process HF + GeH(OH)(SiH3)2 → H2O + GeHF(SiH3)2 in the aqueous phase, 1 M undissociated species in pure water, implicit solvent only by LC-ωPBE-D3(BJ)/SMD//B3LYP-D4 (remark: checked against only a few measurements; the continuum hydrates HF too weakly) -> Gibbs free energy change for the reaction at 25 °C -31.2 kJ/mol
amorphous In-Ga-O with In:Ga = 2:1, O atom (bonded to 2 In and 1 Ga; 2.89 Å from the defect) at an O vacancy holding two H (charge 0; as two H on metals; the missing O was bonded to 2 In and 1 Ga; nearest metals Ga at 1.9 Å, In at 2.0 Å, In at 2.1 Å, In at 3.4 Å and In at 3.8 Å) by HSE06 on r2SCAN geometries (remark: such values missed their lab check; a learned potential made the glass; the structure isn't a minimum in HSE06; includes a lasting rearrangement of the glass) -> ¹⁷O NMR quadrupolar coupling parameter C_Q -4.94 MHz
defect complex of an oxygen vacancy and an added nitrogen atom near the a-HfO2/a-SiO2 heterointerface, in the amorphous HfO2, 1.2 Å away from interface 1 by TASK (remark: one site in one model; the passivant doesn't stay bonded at the defect; includes a wider rearrangement of the stack; an unsure charge correction; the same calculation in HSE06 missed its lab check) -> +5/+2 trap level above the valence band edge of amorphous HfO2 1.00 eV
diffusion of the pair of substitutional Cl and a vacancy on Si sites along the Σ5 (210)[001] symmetric tilt grain boundary in fluorite NiSi2 by DFT-PBEsol (remark: not checked against measurements) -> segregation energy referenced to the identical defect in bulk NiSi2 (negative values favor segregation) -1.21 eV
GeH4 adsorbed on CH3-terminated Si(111), with one CH3 on each top Si atom, undissociated, 0.87 molecules/nm² by r2SCAN+rVV10 -> net charge of the adsorbed species by Bader partitioning 0.00 e, vacuum-level change caused by the adsorbate 0.01 eV
HfN (hafnium nitride) (Fm-3m), isolated [110] nanowire with a diameter of 1.05 nm, made, 24 atoms/cell, cell formula Hf12N12 by DFT (r2SCAN) (remark: this method missed its lab check on elements' work functions; magnetic here, unlike the bulk, perhaps spuriously) -> electron work function 3.75 eV
H2O2/GaN(10-10) adsorption system with a bare substrate, undissociated, 1.01 molecules/nm² by rev-vdW-DF2//r2SCAN+rVV10 (remark: not checked against measurements; at best metastable, as a reacted form is lower in r2SCAN+rVV10) -> adsorption energy, negative when adsorption is favourable -1.26 eV
non-crystalline HfO2 with 6.7 F atoms per square nanometre, ligand transfer F* + AlCl(CH3)2 → CH3* + AlFCl(CH3), which hands CH3 to a top Hf atom (originally bonded to 5 F and 1 O), 1.19 nm² slab cell by rev-vdW-DF2//r2SCAN+rVV10 (remark: not checked against measurements; one patch of a glass that a learned potential made; the surface is metastable, as it has a lower form) -> energy of the deepest minimum found relative to the separated reactants -1.74 eV, reaction energy from the most stable bound state found to the separated products 2.08 eV